Simulation summary

r2SCAN with semicore states predicts that an O atom (bonded to 2 In and 1 Ga at 1.87 to 2.20 Å) in amorphous InGaZnO4 (defect-free, quenched sample 8) (remark: such values missed their lab check; a learned potential made the glass) has a quadrupole coupling C_Q of ¹⁷O of 4.05 MHz.
r2SCAN with an RPA correction predicts that the (111) ISF in cubic boron nitride (BN) in No. 216 has a fault energy of 214 mJ/m².
r2SCAN-D4//ωB97X-D3(BJ) gives dissociative electron ionisation of an isolated ZnCl₂(NH₃) molecule into ZnCl₂⁺, neutral NH₃ and 2 outgoing electrons (remark: not checked against measurements) a thermochemical threshold energy at 0 K of 12.13 eV.
HSE06-D3(BJ)//r2SCAN+rVV10 predicts that the reaction Si-H* + SiMe3(NMe2) → Si-SiMe3* + HNMe2 (ligand exchange on a hydrogen-ended surface) on Si(111), with one H on each top Si atom (1.15 nm² cell) (remark: not checked against measurements) has an adsorption energy before reaction (negative if bound) of -0.51 eV, a reaction energy (from the separated reactants to the separated products) of -0.10 eV, a reaction energy (from the separated reactants to the adsorbed products, before desorption) of -0.47 eV and a desorption energy of the gaseous product of 0.37 eV.
DD-PBE0 gives interstitial O in non-crystalline Ga-Zn oxide of metal ratio Ga:Zn = 1:5 (site that at defect charge 0 hosts a peroxo group, with three O–Zn bonds of 2.01, 2.05 and 2.08 Å from one O and two of 2.00 and 2.14 Å from the other) (remark: a learned potential made the glass; not checked against measurements, and a related check on crystals missed; a single hole may be bound too weakly; one site in one model; includes a lasting rearrangement of the glass; a lower form of another sort isn't counted) an effective correlation energy U of -1.39 eV.
GGA-PBEsol gives atomic sulfur adsorbed on the (111) surface of cubic copper (Cu) in No. 225 (fcc-hollow S, 3-fold coordinated by terrace Cu in the middle of a terrace 12.4 Å across, non-reconstructed (557) slab with close-packed A-type edges (square microfacets), 7.6 Å of step per adsorbate) a height above the unrelaxed terrace of 1.60 Å and a shortest S-Cu distance of 2.20 Å.
ωB97M-V//ωB97X-D3(BJ) gives the gas-phase dissociative electron attachment e⁻ + InCl2(Me-amd) → InCl2 + Me-amd⁻ (Me-amd: N,N'-dimethylacetamidinato) (remark: not checked against measurements) a thermochemical threshold energy at 0 K of 1.84 eV.
rev-vdW-DF2 predicts that the clean m-HfO₂(1̄11) surface with an adsorbed Rh_6 cluster (no reaction with the surface) (remark: the same calculation in r2SCAN+rVV10 missed its lab check) has an energy of the heaped or upright form less the flat-lying form of -1.39 eV.
LC-ωPBE-D3(BJ)/SMD//B3LYP-D4 gives the aqueous cleavage of the Si-C bond of Si(OH)3-CH2SiH3 (a cluster model of SiC or SiCO) by HF2⁻ (1 further explicit water, etchant at 1 mol/L, associative path) (remark: this method missed its lab check; B3LYP-D4 and ωB97M-V disagree, so the saddle may be misplaced; with so few waters the separated reactants lie too high, so the etchant seems too reactive) a Gibbs energy barrier at 25 °C (largest rise from the reactants or any minimum reached first) of 151.9 kJ/mol and a log10 of the Eyring rate per bond in s⁻¹ (25 °C, 1 mol/L of etchant) of -13.8.
LAK on r2SCAN geometries gives a Zn atom (bonded to 4 O; 3.00 Å from the defect) at an O vacancy holding one H (charge -1; as H on metal; the missing O was bonded to 2 Ga and 1 Zn; nearest metals Zn at 1.6 Å, Ga at 1.8 Å, Zn at 3.0 Å, Ga at 3.2 Å and Zn at 3.3 Å) in amorphous GaZnO_x (Ga/Zn = 1/2) (remark: such values missed their lab check; a learned potential made the glass; metals trap two of the electrons, and in HSE06 such forms are almost never as stable as charge +1) a quadrupole coupling C_Q of ⁶⁷Zn of 14.9 MHz.
ωB97M-V/SMD//B3LYP-D4 gives the second transition state in the aqueous cleavage of the Si-C bond of SiF3-CH3 (a cluster model of a low-k organosilicate) by water (2 further explicit waters, in pure water, associative path; at this point: H transfer) a Si-C Wiberg bond order (bond to the leaving group) of 0.79, an intrinsic atomic orbital charge on the central Si of 1.95 e and an intrinsic atomic orbital charge on the leaving C of -0.96 e.
HSE gives Sb-for-Se substitution in a freestanding 1T-phase PtSe₂ monolayer (remark: such sites, shapes and spins missed their lab check) a net spin moment (charge -1) of 0.0 μB, a distance from the Sb atom to its nearest neighbour, Pt (charge -1) of 2.63 Å and a Bader charge of the Sb atom (charge -1) of 0.72 e.